Calculated properties

Crystal & Symmetry & Method & Centre of the filled Nb d states [eV] \\
\hline
NbC & P63/mmc & r2SCAN & -3.85 \\
Nb7C8 & Fm-3m & r2SCAN & -4.37 \\